Computed values

compound  symmetry  method  remark  result
Mg7NiO8  P4/mmm, no. 123  HSE06  doubtful: it includes the strain energy of another functional's geometry  formation energy per atom -2.69 eV/atom
NiAu5In4  C2/m, no. 12  r2SCAN+rVV10  -  DOS within ~0.2 eV of E_F 0.402 states/eV per atom
Pt2RhCo4Ni  P4/mmm, no. 123  r²SCAN  -  V/N 12.6 Å³ per atom
Sn2Pb2SSe3  P3m1  HSE06  -  calculated band gap 1.35 eV
FeCoGa  I4mm, no. 107  HSE06  -  calculated band gap 0.00 eV
lithium metaarsenite  P2_1/m, no. 11  HSE06+D3  -  density ρ 3.601 g/cm3; mean nearest-neighbour (NN) spacing 1.795 Å; cell length a 5.246 Å; cell length b 2.873 Å; lattice parameter c 7.107 Å; β (conventional cell) 101.5 degrees
TaTcIrIn  P4_2/mmc, no. 131  r²SCAN  -  density ρ 14.91 g/cm3; mean nearest-neighbour (NN) spacing 2.767 Å; cell length a 4.484 Å; lattice parameter c 6.488 Å; average distance from the In site to its 8 nearest neighbors 2.767 Å
SrLaFeSnO6  Pc  r²SCAN  not the ground state  net magnetic moment μ 0.50 μB/atom